compound, space group, case, method, result
Ni1 Ru2 W1, P4/mmm, -1% uniaxial strain along [001], MACE-MPA-0 (machine-learned potential), total energy per atom referenced to zero strain 0.947 meV/atom; axial stress under uniaxial loading (tensile positive) -2.272 GPa
Ba1 Ir1 O6 Si1, P312, -1% uniaxial strain along [11-20], SevenNet-l3i5 (machine-learned potential), total energy per atom referenced to zero strain 0.559 meV/atom; axial stress under uniaxial loading (tensile positive) -1.244 GPa
Pt2 Sc1 Zn1, I4/mmm, -2.25% uniaxial strain along [100], MACE-MPA-0 (machine-learned potential), volume per atom 16.0 Å³ per atom
Hg1 Se3 Te2 Zn4, Imm2, -, PET-OMat-S (machine-learned potential), ΔH_f -0.51 eV per atom
Cd2 F6 Sr1, P3̄1m, -, vdW-DF3-opt2, volume per atom 16.7 Å³ per atom
Ba2 O5 Sc2, C2/m, -, GGA-PBEsol, bulk elastic modulus 86 GPa
Pt1 S6 Sn1 Ti1, R3, at 6 GPa, HSE06+D3(BJ), volume per atom 17.6 Å³ per atom
S2 Se4 Sn2 Ti1, P3̄m1, "+3% biaxial strain in the (0001) plane, other dimensions held", CAM-B3LYP, theoretical band gap 3.41 eV